Simulation summary

When CsCuCrF₆ (Imma) is calculated with r2SCAN+U, the distance to the convex hull is 0.0 meV atom⁻¹ and the mass density is 4.38 g/cm³.
We ran DFT (r2SCAN) on FeCoSi (P6̄2m) and found that its average net Bader charge per Fe atom is 0.39 e, its average net Bader charge per Co atom is -0.51 e and its average net Bader charge per Si atom is 0.12 e.
We ran DFT (r2SCAN) on La₃Ni₇Ag₂ (R3̄m) and found that its volume is 16.4 Å³/atom.
We ran r2SCAN+rVV10 shifted to the HSE06 gap on Sr₅P₃F (P6₃/mcm) and found that its refractive index for 589 nm light polarised normal to the c axis is 3.05 and its real part of the refractive index for E ∥ c at 589 nm is 3.07.
When BaRh₅Sb₂ (Immm) is calculated with DFT (r2SCAN), the imaginary part of the interband dielectric function at 0.5 eV is 60, the imaginary part of the interband dielectric function at 0.75 eV is 43, the imaginary part of the interband dielectric function at 1 eV is 37, the imaginary part of the interband dielectric function at 1.25 eV is 37, the imaginary part of the interband dielectric function at 1.5 eV is 29 and the imaginary part of the interband dielectric function at 2 eV is 21.
We ran DFT (r2SCAN) on HfAgZn (P6̄m2) and found that its imaginary part of the interband dielectric function at 3 eV is 11 and its imaginary part of the interband dielectric function at 5 eV is 8.0.
When C₇H₇IN₂O (C2/c) is calculated with r2SCAN+rVV10, the electron occupation of the 2p subshell per nitrogen atom is 3.7, the occupied N 2p band centre relative to the VBM is -5.07 eV, the electron occupation of the 5p subshell per iodine atom is 4.9 and the occupied I 5p band centre relative to the VBM is -1.45 eV.
We ran DFT (r2SCAN) on Sr₂ZnReO₆ (P2₁/c) and found that its closest Re–O contact distance is 1.87 Å, its closest Zn–O contact distance is 2.06 Å and its closest Sr–O contact distance is 2.54 Å.
When CsCuC₂ (P4₂/mmc) is calculated with DFT (r2SCAN), the pressure coefficient of the band gap dE_g/dP is -94.1 meV/GPa, the computed volumetric deformation potential of the energy gap is 1.80 eV, the computed direct band gap deformation potential ∂E_g,dir/∂ln V is 1.80 eV and the bulk modulus B is 19.2 GPa.
When PdCu₆Zn₂ (Immm) is calculated with DFT (r2SCAN), the average net Bader charge per Pd atom is -0.37 e, the average net Bader charge per Cu atom is -0.01 e and the average net Bader charge per Zn atom is 0.21 e.
We ran r2SCAN+rVV10 on Nb2WTe4Se2 (R3m) and found that its Nb-4d N(E_F) per eV per Nb atom is 0.76, its W-5d N(E_F) per eV per W atom is 0.11, its Te-5s N(E_F) per eV per Te atom is 0.004, its Te-5p N(E_F) per eV per Te atom is 0.21 and its Se-4p N(E_F) per eV per Se atom is 0.027.
When BaP₅ (P2₁/m) is calculated with r2SCAN+rVV10, the EFG tensor eigenvalue V_zz for Ba is -6.51 ×10²¹ V/m², the asymmetry parameter of the electric field gradient at Ba is 0.29, the magnitude of C_Q(Ba) is 37.1 MHz and the highest Ba NQR frequency is 18.8 MHz.
We ran DFT (r2SCAN) on Fe₂Co₂Al₇ (C2/m) and found that its C46 is 12.9 GPa.
We ran r2SCAN+rVV10 on Ba₃Pd₄Bi₄ (Immm) and found that its volume is 28.9 Å³/atom.
We ran hybrid DFT (HSE06) on YS₂Br₂ (P1̄) and found that its computed E_g^dir is 2.45 eV and its computed band gap including spin-orbit coupling is 2.39 eV.
When Nb₄InGaB₂ (P6̄m2) is calculated with DFT (r2SCAN), the plasma frequency ω_p is 2.95 eV, the rms electron group velocity at E_F is 4.32 ×10⁵ m/s, the resistivity–mean free path product (ρλ) is 27.2 ×10⁻¹⁶ Ω m², the minimum plasma frequency is 2.61 eV, the Drude plasma energy (maximum over directions) is 3.10 eV and the product of bulk resistivity and mean free path (ρ_0λ) along the optimal axis is 26.5 ×10⁻¹⁶ Ω m².
We ran DFT (r2SCAN) on NbCrAl (Amm2) and found that its volume is 15.2 Å³/atom.
We ran DFT (r2SCAN) on CaZn₂Ti₂O₇ (Imm2) and found that its electron effective mass along the a axis is 1.6 m_0, its electron effective mass along b is 9.2 m_0 and its electron effective mass m_e* along the c direction is 35 m_0.
We ran r2SCAN+rVV10 on Y₈Ge₃AsTe₄ (R3̄m) and found that its imaginary part of the interband dielectric function at 0.5 eV is 0.58, its imaginary part of the interband dielectric function at 0.75 eV is 0.59, its imaginary part of the interband dielectric function at 1 eV is 2.5, its imaginary part of the interband dielectric function at 1.25 eV is 7.1, its imaginary part of the interband dielectric function at 1.5 eV is 12 and its imaginary part of the interband dielectric function at 2 eV is 11.
When YbNiGa (Pnma) is calculated with DFT (r2SCAN), the ΔE_f is -0.56 eV atom⁻¹.
We ran DFT (r2SCAN) on MnCo₂ (Cmmm) and found that its imaginary part of the interband dielectric function at 0.5 eV is 47, its imaginary part of the interband dielectric function at 0.75 eV is 42, its imaginary part of the interband dielectric function at 1 eV is 39, its imaginary part of the interband dielectric function at 1.25 eV is 35, its imaginary part of the interband dielectric function at 1.5 eV is 30 and its imaginary part of the interband dielectric function at 2 eV is 22.
When Ti3Fe8Si (R3m) is calculated with DFT (r2SCAN), the ΔE_f is -0.17 eV atom⁻¹.
We ran r2SCAN+rVV10 on KBi2 (Fd-3m) and found that its D(E_F) is 0.38 per eV per atom.
When Pt₅Zn₂Sn (Pbam) is calculated with DFT (r2SCAN), the average net Bader charge per Pt atom is -0.51 e, the average net Bader charge per Zn atom is 0.75 e and the average net Bader charge per Sn atom is 1.05 e.